First-principles data

We ran DFT (r2SCAN) on Ca₄In₅Ga₂ [#10] and found that its reflectivity (450 nm) is 61 %, its reflectivity (550 nm) is 67 %, its reflectivity (633 nm) is 70 % and its reflectivity (650 nm) is 70 %.